Calculated properties

At the r2SCAN ΔSCF on r2SCAN+rVV10 geometries level, a surface Cu atom (bonded to 9 Cu, and to O of the adsorbate; 0.2 Å above the adsorbate-free surface's top heavy atom) beside intact adsorbed AlMe2(OiPr) on clean Cu(111) surface (θ = 0.67 nm⁻²) (remark: its lab check passed, but had no case like this) shows a core-level Cu 2p3/2 binding energy (from the Fermi level, calibrated to one measured line) of 932.44 eV, a core-level Cu 2p3/2 binding-energy shift (relative to the substrate's own line) of -0.37 eV, an initial-state part of the Cu 2p3/2 shift (relative to the substrate's own line) of -0.26 eV and a final-state (screening) part of the Cu 2p3/2 shift (relative to the substrate's own line) of -0.11 eV.